Calculated properties

Q: What does DFT (PBEsol) give for monoclinic CdN6 [No. 5]?
A: The E_form is 0.41 eV atom⁻¹.
In the lab, CdN6 (Pbca) shows a formation enthalpy of 107.8 kcal/mol (298 K).

Q: What does PET-MAD-S 1.6 (machine-learned potential) give for NaLiMg2I6 [Cm]?
A: The E_form is -1.42 eV atom⁻¹.

Task: estimate the vdW-DF-C09 result for rhombohedral Zn2CuLa [No. 160].
Answer: E_form -0.22 eV atom⁻¹

Q: What does hybrid DFT (HSE06) give for cubic ZnRhTi2 [No. 225]?
A: The E_form is -0.45 eV atom⁻¹.

Q: What does hybrid DFT (HSE06) give for orthorhombic AuAgY2Sr2Se2Te4 [No. 38]?
A: The E_form is -1.49 eV atom⁻¹.

Task: estimate the DFT (r2SCAN) result for Sc2GaAl [Pmma].
Answer: E_form -0.57 eV atom⁻¹

Q: What does DFT-LDA give for tetragonal CuNiYSi2 [No. 119]?
A: The E_form is -0.77 eV atom⁻¹.

Q: What does DFT (PBEsol) give for orthorhombic TiHf3CN3 [No. 25]?
A: The E_form is -1.68 eV atom⁻¹.

Task: estimate the r²SCAN+D3(BJ) result for monoclinic SnSiS2Te2 [No. 4].
Answer: E_form -0.36 eV atom⁻¹

Task: estimate the DFT-LDA result for orthorhombic CaRbCsClI3 [No. 44].
Answer: E_form -2.03 eV atom⁻¹

Task: estimate the DFT (r2SCAN) result for Na2CdSiSe4 [I-42m].
Answer: E_form -0.93 eV atom⁻¹

Task: estimate the LAK result for hexagonal AlMo2TiC2 [No. 194] (remark: doubtful: it includes the strain energy of another functional's geometry).
Answer: E_form -0.49 eV atom⁻¹